Q: What does MEAM (force field) give for Co6Pd (C2/m) (-2% biaxial strain in the (100) plane)?
A: The strain energy is 10.82 meV atom⁻¹ and the mean in-plane stress (negative in compression) is -7.391 GPa.

Q: What does DFT (PBE) give for Al2Mo (P4/mmm)?
A: The density is 4.324 g cm⁻³, the avg. NN distance rNN is 2.668 Å, the lattice parameter along the a axis is 4.569 Å, the cell parameter along the c axis is 2.758 Å and the ⟨d⟩ from the Mo site to its 10 NNs is 2.686 Å.